formula  space group  theory  remark  E_mix (ref. Y3SbO6 and Y3LaO6, both R-3) [meV/atom]
Y6LaSbO12  #148  hybrid DFT (HSE06)  doubtful: it includes the strain energy of another functional's geometry  9.355